Compound  Space group  Method  Result
NaHgIn  P-6m2  r²SCAN  absorption of a small sphere in water (400 to 700 nm) 20 μm²/μm³; absorption of a small sphere in water (700 to 1350 nm) 2.0 μm²/μm³
Ca3MnN4  Pnma  r²SCAN  electrons per atom (filled shells, Mn 3d) 5.1; band centre from the Fermi level (filled shells, Mn 3d) -4.67 eV; electrons per atom (filled shells, N 2p) 4.4; band centre from the Fermi level (filled shells, N 2p) -3.34 eV
Nb3NiSi3  C2/m  r²SCAN  interband ε2 (3 eV) 16; interband ε2 (5 eV) 11
Nb7Ru6B8  P6/m  r²SCAN  permittivity at 633 nm (ε1) 13; permittivity at 633 nm (ε2) 35